Formula	Symmetry	Method	Computed least direct gap [eV]
MnCl2	R-3m	GGA-PBE	2.22
K$_4$CdAs$_2$	R$\bar{3}$m	HSE	1.37